DFT results

Within r2SCAN on r2SCAN+rVV10 geometries, a free-standing rutile (P42/mnm) GeO2(110) slab with 4 cation layers ((2×1) surface cell of 36 Å², 2 HCl adsorbed per side) (remark: not checked against measurements; sensitive to the arrangement of H) is found to have a magnitude of the difference between its faces' vacuum levels of 0.01 eV.

a free-standing (210) film of 8 cation layers cut from antipolar orthorhombic (Pbca) Hf0.5Zr0.5O2 (indexed on a 10.0 × 5.2 × 5.1 Å cell, Hf and Zr in alternate planes, with 6 H2O taken up on each face per 73 Å² cell) was studied in r2SCAN+rVV10 (remark: not checked against measurements; sensitive to the arrangement of H), where its magnitude of the difference between its faces' vacuum levels equals 0.16 eV and its change in ionisation energy from the bare film (from the bulk band edge, mean of both faces) equals 0.07 eV.